- hydroxylated (101) face of α-cristobalite SiO2 with 4.9 OH nm⁻² present as single silanols, band of the antisymmetric Si-H stretch of SiH2 bonded to Cl and O (one mode per cell) at the reacting site after the step O-SiMe3* + SiH2Cl2 → O-SiH2Cl* + SiMe3Cl (earlier: SiMe3(NMe2) binds at O-H and loses NMe2 as HNMe2), slab model with a cell area of 1.6 nm²: rev-vdW-DF2 (remark: the product may have lower forms) mean internuclear distance r of the bonds taking part in the stretch 1.483 Å
- OH-terminated α-Al2O3(0001) with 15.3 bridging OH nm⁻², band of the symmetric C-H stretch of CH3 bonded to Al (2 modes per cell) at the reacting site after the step O-SiMe3* + AlMe3 → O-AlMe2* + SiMe4 (earlier: SiMe3(NMe2) binds at O-H and loses NMe2 as HNMe2), slab model with a cell area of 1.4 nm²: DFT (PBEsol) (remark: the product may have lower forms) mean internuclear distance r of the bonds taking part in the stretch 1.107 Å
- otherwise H-covered Si(001)-2×1, band of the antisymmetric Ge-H stretch of GeH3 bonded to Ge (2 modes per cell) at the reacting site after the step Ge2H6(g) → Ge2H5* + H* (at the two atoms of one dimer (bare Ge and bare Ge)), 2.4 nm² cell: DFT (PBEsol) (remark: the product may have lower forms) mean internuclear distance r of the bonds taking part in the stretch 1.536 Å
- β-Si3N4(0001) with 6.0 NH2 and 6.0 NH per nm², band of the N-H stretch of hydrogen-bonded NH bonded to two Si (one mode per cell) at the reacting site after the step Ru(dmbd)(CO)3 → Ru(dmbd)(CO)2* + CO (dmbd = 2,3-dimethylbutadiene), 1.5 nm² cell: rev-vdW-DF2 (remark: the product may have lower forms) mean internuclear distance r of the bonds taking part in the stretch 1.022 Å